{"formula": "FeO6Sr3Y", "sg": "R-3c", "case": "(10-11) surface, outermost layer a half-occupied layer of Fe, subsurface O", "xc": "r2SCAN+U", "surface formation energy [J m⁻²]": 1.5}
{"formula": "moly disilicide", "sg": "Pnma", "case": "(102) surface, outermost layer Si, subsurface 2 Si", "xc": "r²SCAN", "surface formation energy [J m⁻²]": 2.1}